Ni3Pd3GeSi2 (#174), pressurized to 8 GPa / PBEsol / lattice constant a: 6.079 Å / lattice constant c: 3.418 Å / density: 9.476 g/cm³ / mean distance to the nearest neighbour: 2.341 Å / shortest distance from Ni to its first shell of neighbours: 2.288 Å / longest distance from Ni to its first shell of neighbours: 2.324 Å